DFT results

compound & system & theory & result \\
\hline
the intermediate in the aqueous oxidation of the Si-Si bond of SiF3-Si(SiH3)(GeH3)2 (a cluster model of SiGe) by HO2⁻ & 3 further explicit waters, etchant at 1 mol/L, multistep oxidation; at this point: adduct & B3LYP-D4/C-PCM & Si–Si distance to the leaving group 2.365 Å; new Si–O bond length 1.766 Å; angle between the newly formed bond and the leaving-group bond 85 deg \\
second transition state in the aqueous cleavage of the Si-Si bond of Si(SiH3)2F-SiH3 (a cluster model of silicon) by acid hydrolysis with H3O⁺ & 3 further explicit waters, etchant at 1 mol/L, associative path; at this point: Si-Si breaks and 2 H transfers & B3LYP-D4/C-PCM & Si–Si distance to the leaving group 3.075 Å; magnitude of the imaginary vibrational frequency 103 1/cm \\
third transition state of the wet etch of Si by aqueous HF$_2$⁻, for cleavage of the Si-Si bond of the cluster Si(OH)$_3$-SiH$_2$F & 3 further explicit waters, etchant at 1 mol/L, associative path; at this point: H transfer & B3LYP-D4/C-PCM & Si–Si distance to the leaving group 4.011 Å; magnitude of the imaginary vibrational frequency 1131 1/cm \\
third intermediate in the aqueous cleavage of the Si-Si bond of SiH3-SiH3 (a cluster model of silicon) by F⁻ & 1 further explicit water, etchant at 1 mol/L, associative path; at this point: with the bond broken and a new group on the center & B3LYP-D4/C-PCM & Si–Si distance to the leaving group 4.506 Å \\
intermediate of Si-Si bond oxidation by HO$_2$⁻ in water, computed on the SiH(SiH$_3$)$_2$-SiH$_3$ cluster model of silicon & 1 further explicit water, etchant at 1 mol/L, multistep oxidation; at this point: with the bond whole & B3LYP-D4/C-PCM & Si–Si distance to the leaving group 2.381 Å \\
first transition state in the aqueous cleavage of the Si-Si bond of Si(OH)3-SiH2PH2 (a cluster model of phosphorus-doped silicon) by F⁻ & 3 further explicit waters, etchant at 1 mol/L, associative path; at this point: Si-F forms & B3LYP-D4/C-PCM & Si–Si distance to the leaving group 2.342 Å; magnitude of the imaginary vibrational frequency 116 1/cm; d(Si–F) of the forming bond 2.196 Å; angle between the incoming and leaving groups at the reaction center 80 deg \\
intermediate in the aqueous oxidation of the Si-Si bond of Si(SiH$_3$)(OH)$_2$-SiH$_3$ (a cluster model of silicon) by H$_2$O$_2$ & 1 further explicit water, etchant at 1 mol/L, multistep oxidation; at this point: adduct & B3LYP-D4/C-PCM & Si–Si distance to the leaving group 2.415 Å \\
third transition state in the aqueous cleavage of the Si-Si bond of SiF3-Si(SiH3)(GeH3)2 (a cluster model of SiGe) by OH⁻ & 3 further explicit waters, etchant at 1 mol/L, associative path; at this point: H transfer & B3LYP-D4/C-PCM & Si–Si distance to the leaving group 4.709 Å; magnitude of the imaginary vibrational frequency 474 1/cm \\
first intermediate in the aqueous cleavage of the Si-Si bond of SiF3-SiF3 (a cluster model of silicon) by water & 3 further explicit waters, in pure water, associative path; at this point: adduct & B3LYP-D4/C-PCM & Si–Si distance to the leaving group 2.364 Å \\
first transition state in the aqueous oxidation of the Si-Si bond of SiH2(OH)-SiH3 (a cluster model of silicon) by H2O2 with HF & 3 further explicit waters, etchant at 1 mol/L, its parts already together, multistep oxidation; at this point: Si-O forms and 5 H transfers & B3LYP-D4/C-PCM & Si–Si distance to the leaving group 2.353 Å; magnitude of the imaginary vibrational frequency 349 1/cm; d(Si–O) of the forming bond 2.329 Å; angle between the incoming and leaving groups at the reaction center 87 deg \\
third transition state in the aqueous oxidation of the Si-Si bond of Si(OH)3-Si(SiH3)2GeH3 (a cluster model of SiGe) by peracetic acid & 3 further explicit waters, etchant at 1 mol/L, multistep oxidation; at this point: Si-O forms, Si-Si breaks, O-O breaks and H transfer & B3LYP-D4/C-PCM & Si–Si distance to the leaving group 2.429 Å; magnitude of the imaginary vibrational frequency 427 1/cm \\
TS-1 of Si-Si bond breaking by the F⁻ anion in the silicon model cluster Si(OH)$_3$-SiH$_2$SiH$_3$ in aqueous solution & 3 further explicit waters, etchant at 1 mol/L, associative path; at this point: Si-F forms & B3LYP-D4/C-PCM & Si–Si distance to the leaving group 2.336 Å; magnitude of the imaginary vibrational frequency 132 1/cm; d(Si–F) of the forming bond 2.204 Å; angle between the incoming and leaving groups at the reaction center 76 deg \\
the third transition state in the aqueous cleavage of the Si-Si bond of SiH(OSiH3)(SiH3)-SiH3 (a cluster model of silicon's native oxide) by water (helped by H3PO4) & 3 further explicit waters, etchant at 1 mol/L, associative path; at this point: 2 H transfers & B3LYP-D4/C-PCM & Si–Si distance to the leaving group 4.122 Å; magnitude of the imaginary vibrational frequency 723 1/cm \\
intermediate in the aqueous cleavage of the Si-Si bond of SiF-Si at a corner of a ten-atom cage cut from silicon and capped with H, as on a (111) face (a cluster model of silicon) by OH⁻ with N(CH3)4⁺ & 3 further explicit waters, etchant at 1 mol/L, its parts already together, associative path; at this point: adduct & B3LYP-D4/C-PCM & Si–Si distance to the leaving group 2.360 Å; new Si–O bond length 1.719 Å; angle between the newly formed bond and the leaving-group bond 119 deg \\
first transition state in the aqueous cleavage of the Si-Si bond of Si(OSiH3)(SiH3)2-SiH3 (a cluster model of silicon under its native oxide) by HF2⁻ & 3 further explicit waters, etchant at 1 mol/L, associative path; at this point: Si-F forms and 2 H transfers & B3LYP-D4/C-PCM & Si–Si distance to the leaving group 2.352 Å; magnitude of the imaginary vibrational frequency 156 1/cm; d(Si–F) of the forming bond 2.693 Å; angle between the incoming and leaving groups at the reaction center 71 deg \\
second transition state in the aqueous cleavage of the Si-Si bond of SiH(SiH3)F-SiH3 (a cluster model of silicon) by OH⁻ with N(CH3)4⁺ & 3 further explicit waters, etchant at 1 mol/L, its parts already together, associative path; at this point: Si-Si breaks and H transfer & B3LYP-D4/C-PCM & Si–Si distance to the leaving group 3.681 Å; magnitude of the imaginary vibrational frequency 36 1/cm \\
third transition state in the aqueous cleavage of the Si-Si bond of SiH-Si at a corner of a ten-atom cage cut from silicon and capped with H, as on a (111) face (a cluster model of silicon) by NH2O⁻ & 3 further explicit waters, etchant at 1 mol/L, associative path; at this point: H transfer & B3LYP-D4/C-PCM & Si–Si distance to the leaving group 4.221 Å; magnitude of the imaginary vibrational frequency 1638 1/cm \\
intermediate in the aqueous cleavage of the Si-Si bond of Si(OH)2-Si on an edge of a ten-atom cage cut from silicon and capped with H, as on a (100) face (a cluster model of silicon) by HF with H3O⁺ & 3 further explicit waters, etchant at 1 mol/L, its parts already together, associative path; at this point: adduct & B3LYP-D4/C-PCM & Si–Si distance to the leaving group 2.501 Å; new Si–F bond length 1.757 Å; angle between the newly formed bond and the leaving-group bond 175 deg \\
the second transition state in the aqueous cleavage of the Si-Si bond of SiH2(NH2)-SiH3 (a cluster model of silicon-rich nitride) by OH⁻ & 3 further explicit waters, etchant at 1 mol/L, associative path; at this point: Si-Si breaks & B3LYP-D4/C-PCM & Si–Si distance to the leaving group 3.189 Å; magnitude of the imaginary vibrational frequency 74 1/cm \\
second transition state in the aqueous oxidation of the Si-Si bond of SiH(SiH3)(OH)-SiH3 (a cluster model of silicon) by peracetic acid with HF & 3 further explicit waters, etchant at 1 mol/L, its parts already together, multistep oxidation; at this point: Si-O forms, Si-Si breaks, O-O breaks and H transfer & B3LYP-D4/C-PCM & Si–Si distance to the leaving group 2.410 Å; magnitude of the imaginary vibrational frequency 274 1/cm \\
transition state 2 for oxidative attack of aqueous HO$_2$⁻ on the Si-Si bond of the Si model cluster Si(SiH$_3$)(OH)$_2$-SiH$_3$ & 6 further explicit waters, etchant at 1 mol/L, multistep oxidation; at this point: Si-O forms, Si-Si breaks, O-O breaks and H transfer & B3LYP-D4/C-PCM & Si–Si distance to the leaving group 2.451 Å; magnitude of the imaginary vibrational frequency 457 1/cm \\
first intermediate in the aqueous cleavage of the Si-Si bond of SiH(SiH$_3$)$_2$-SiH$_3$ (a cluster model of silicon) by OH⁻ & 6 further explicit waters, etchant at 1 mol/L, associative path; at this point: adduct & B3LYP-D4/C-PCM & Si–Si distance to the leaving group 2.563 Å; new Si–O bond length 1.858 Å; angle between the newly formed bond and the leaving-group bond 171 deg \\
the second transition state in the aqueous cleavage of the Si-Si bond of SiH(SiH3)2-SiH3 (a cluster model of silicon) by HF2⁻ & 4 further explicit waters, etchant at 1 mol/L, associative path; at this point: Si-Si breaks and 2 H transfers & B3LYP-D4/C-PCM & Si–Si distance to the leaving group 3.425 Å; magnitude of the imaginary vibrational frequency 1058 1/cm \\
second transition state in the aqueous oxidation of the Si-Si bond of SiH(OSiH3)(SiH3)-SiH3 (a cluster model of silicon's native oxide) by peracetic acid with HF & 3 further explicit waters, etchant at 1 mol/L, its parts already together, multistep oxidation; at this point: Si-O forms, Si-Si breaks, O-O breaks and H transfer & B3LYP-D4/C-PCM & Si–Si distance to the leaving group 2.414 Å; magnitude of the imaginary vibrational frequency 401 1/cm \\
fourth intermediate in the aqueous cleavage of the Si-Si bond of SiF3-Si(SiH3)(GeH3)2 (a cluster model of SiGe) by HF2⁻ & 3 further explicit waters, etchant at 1 mol/L, associative path; at this point: with the bond broken and a new group on the center & B3LYP-D4/C-PCM & Si–Si distance to the leaving group 4.509 Å; new Si–O bond length 1.893 Å; angle between the newly formed bond and the leaving-group bond 38 deg \\